First-principles data

ordered CaIn$_{0.25}$Ga$_{0.75}$ (Pmm2); r²SCAN; formation energy: -0.5 eV/atom
Cl7 Se1 V3 (Cm); r2SCAN+U+rVV10 shifted to the HSE06 gap; refractive index at long wavelengths: 2.14; electronic permittivity: 4.56; refractive index at 589 nm: 2.33; birefringence at long wavelengths: 0.205; birefringence at 589 nm: 0.365; onset of direct absorption at 1 per μm: 2.29 eV